formula	space group	case	method	distance between the Co-Si neighbours that the load stretches most (at 0% tensile strain) [Å]	distance between the Co-Si neighbours that the load stretches most (at 1% tensile strain) [Å]	distance between the Co-Si neighbours that the load stretches most (at 2.5% tensile strain) [Å]	distance between the Co-Si neighbours that the load stretches most (at 5% tensile strain) [Å]	distance between the Co-Si neighbours that the load stretches most (at 7.5% tensile strain) [Å]	distance between the Co-Si neighbours that the load stretches most (at 10% tensile strain) [Å]
cubic cobalt monosilicide	P2_13	B20 structure, tensile strain along [100] with all other stress components zero	r2SCAN	2.399	2.423	2.459	2.525	2.603	2.689